DFT results

According to r2SCAN, orthorhombic BaZn2O3 (Cmc2_1) has an electronic permittivity by r2SCAN of 3.99. At the HSE06+D3 level, rhombohedral SnGeO3 (R-3) shows a formation energy of -1.60 eV per atom. At the r2SCAN+rVV10 level, C14 MgZn2 shows a magnetic moment of 0.00 μB per atom. According to r2SCAN, orthorhombic ordered ZrSn0.5Si1.5 (Pmmn) has a volume of 18.6 Å³ per atom. At the r2SCAN level, orthorhombic Nb8Fe(1 3 1) surface (Fmmm) (nonmagnetic calculation) shows a work function of 3.97 eV. According to r2SCAN, ScZnGe (P63/mmc) has a plasma energy in r2SCAN of 2.48 eV, a resistivity at 300 K of a square wire 8 nm wide in r2SCAN of 57.4 μΩ cm, a phonon-limited resistivity at 77 K by Ziman's formula in r2SCAN of 4.63 μΩ cm, a Drude lifetime of the electrons at 300 K in r2SCAN of 25.0 fs, a rise of the phonon-limited resistivity with temperature at 300 K of 0.367 % per K and a ratio of the highest to the lowest resistivity by direction in r2SCAN of 2.27. At the G₀W₀@r2SCAN level, rhombohedral Sr6Nb7O21 (R-3) shows a narrowing of the bands at the Fermi level by G0W0 from r2SCAN of 8 %, an occupied bandwidth by G0W0 from r2SCAN of 0.85 eV and a quasiparticle weight Z at the Fermi level by G0W0 from r2SCAN of 0.63. When Ag2ZnSiS4 (Pc) is measured, the band gap is 3.28 eV (monoclinic, direct). At the DD-RSH-CAM with spin-orbit coupling level, monoclinic Ag2ZnSiS4 (Pc) shows a calculated band gap of 3.56 eV.